{"compound": "hexagonal Cr4ZnC2P(11-20) slab", "space_group": "No. 187", "system": "5.7 Å thin film", "method": "DFT (PBEsol)", "D(E) averaged from about 0.2 eV below to about 0.2 eV above EF [states/eV per atom]": 0.872, "spin polarisation in the vicinity of the Fermi level [%]": 2.63, "maximum site-projected spin moment [μB]": 1.898}
{"compound": "MgLa2Zn", "space_group": "P4/mmm", "system": "(110) surface, 10.7 Å film", "method": "DFT (PBEsol)", "D(E) averaged from about 0.2 eV below to about 0.2 eV above EF [states/eV per atom]": 0.976}
{"compound": "rhombohedral Sc2SiTe(10-10) slab", "space_group": "No. 166", "system": "5.7 Å thin film", "method": "DFT (PBEsol)", "D(E) averaged from about 0.2 eV below to about 0.2 eV above EF [states/eV per atom]": 0.944}
{"compound": "monoclinic Sr2Pt2Al3(001) slab", "space_group": "No. 12", "system": "12.9 Å thin film", "method": "DFT (r2SCAN)", "remark": "doubtful", "D(E) averaged from about 0.2 eV below to about 0.2 eV above EF [states/eV per atom]": 0.346}
{"compound": "monoclinic La2CoAg(010) slab", "space_group": "No. 11", "system": "8.9 Å thin film", "method": "DFT (r2SCAN)", "D(E) averaged from about 0.2 eV below to about 0.2 eV above EF [states/eV per atom]": 0.792}
{"compound": "monoclinic Ta2NiGe", "space_group": "No. 11", "method": "HSE12", "D(E) averaged from about 0.2 eV below to about 0.2 eV above EF [states/eV per atom]": 0.482}
{"compound": "Mg2Zr2Zn", "system": "(001) film, about 10 Å thick (on the ordered crystal's own axes), with Hg for the outermost Mg", "method": "DFT (r2SCAN)", "D(E) averaged from about 0.2 eV below to about 0.2 eV above EF [states/eV per atom]": 0.646}
{"compound": "monoclinic Fe2CoPt3(110) slab", "space_group": "No. 10", "system": "9.2 Å thin film", "method": "hybrid DFT (HSE06)", "D(E) averaged from about 0.2 eV below to about 0.2 eV above EF [states/eV per atom]": 0.266, "spin polarisation in the vicinity of the Fermi level [%]": -26.03, "maximum site-projected spin moment [μB]": 3.670}
{"compound": "orthorhombic Ru3Rh2CoAl6(001) slab", "space_group": "No. 71", "system": "18.8 Å thin film", "method": "HSE03", "D(E) averaged from about 0.2 eV below to about 0.2 eV above EF [states/eV per atom]": 0.250}
{"compound": "BaRu2As2", "system": "(101) thin film, ~8 Å thick, indexed on the ordered crystal's axes, outermost As replaced by Sb", "method": "DFT (PBEsol)", "D(E) averaged from about 0.2 eV below to about 0.2 eV above EF [states/eV per atom]": 1.020}
{"compound": "tetragonal Zr4Ag", "space_group": "No. 139", "method": "rev-vdW-DF2", "D(E) averaged from about 0.2 eV below to about 0.2 eV above EF [states/eV per atom]": 0.841}
{"compound": "tetragonal La5GaSe4(100) slab", "space_group": "No. 87", "system": "19.2 Å thin film", "method": "hybrid DFT (HSE06)", "D(E) averaged from about 0.2 eV below to about 0.2 eV above EF [states/eV per atom]": 0.346}
{"compound": "orthorhombic Y2GaSi2(100) slab", "space_group": "No. 71", "system": "6.0 Å thin film", "method": "SCAN+rVV10", "D(E) averaged from about 0.2 eV below to about 0.2 eV above EF [states/eV per atom]": 0.710}
{"compound": "tetragonal SrMgLaIn(110) slab", "space_group": "No. 99", "system": "8.4 Å thin film", "method": "DFT (PBEsol)", "D(E) averaged from about 0.2 eV below to about 0.2 eV above EF [states/eV per atom]": 0.902}
{"compound": "cubic HfGe(001) slab", "space_group": "No. 225", "system": "21.5 Å thin film", "method": "DFT (r2SCAN)", "D(E) averaged from about 0.2 eV below to about 0.2 eV above EF [states/eV per atom]": 0.183}
{"compound": "rhombohedral Mn2AuC", "space_group": "No. 166", "method": "HSE03", "D(E) averaged from about 0.2 eV below to about 0.2 eV above EF [states/eV per atom]": 0.335, "spin polarisation in the vicinity of the Fermi level [%]": -43.86, "maximum site-projected spin moment [μB]": 2.981}
{"compound": "tetragonal V5Al4(110) slab", "space_group": "No. 139", "system": "6.1 Å thin film", "method": "DFT (r2SCAN)", "D(E) averaged from about 0.2 eV below to about 0.2 eV above EF [states/eV per atom]": 0.679}
{"compound": "cubic YScIrNi", "space_group": "No. 216", "method": "DFT (PBEsol)", "D(E) averaged from about 0.2 eV below to about 0.2 eV above EF [states/eV per atom]": 0.533, "average vF [10⁵ m/s]": 5.808, "VRH shear modulus G [GPa]": 42.04, "Young's modulus E in the Hill approximation [GPa]": 113.9, "C11 [GPa]": 177.0, "C12 [GPa]": 108.2}
{"compound": "cubic IrCoGe2(110) slab", "space_group": "No. 225", "system": "4.2 Å thin film", "method": "optB86b-vdW+SOC", "D(E) averaged from about 0.2 eV below to about 0.2 eV above EF [states/eV per atom]": 0.830, "maximum site-projected spin moment [μB]": 0.001}
{"compound": "tetragonal MgTiIrPt(100) slab", "space_group": "No. 119", "system": "10.3 Å thin film", "method": "DFT (r2SCAN)", "D(E) averaged from about 0.2 eV below to about 0.2 eV above EF [states/eV per atom]": 0.706}
{"compound": "tetragonal Zr4N3(100) slab", "space_group": "No. 139", "system": "6.8 Å thin film", "method": "hybrid DFT (HSE06)", "D(E) averaged from about 0.2 eV below to about 0.2 eV above EF [states/eV per atom]": 0.364}
{"compound": "trigonal LiSrZnF6(11-20) slab", "space_group": "No. 149", "system": "7.7 Å thin film", "method": "DFT (LDA)", "D(E) averaged from about 0.2 eV below to about 0.2 eV above EF [states/eV per atom]": 0.883}
{"compound": "MgHf2Ni2", "space_group": "P4/mbm", "system": "(100) surface, 7.2 Å film", "method": "vdW-DF-cx", "D(E) averaged from about 0.2 eV below to about 0.2 eV above EF [states/eV per atom]": 0.823}
{"compound": "tetragonal Ta5Mo4Pt(110) slab", "space_group": "No. 123", "system": "6.8 Å thin film", "method": "r²SCAN+SOC", "remark": "doubtful", "D(E) averaged from about 0.2 eV below to about 0.2 eV above EF [states/eV per atom]": 0.837}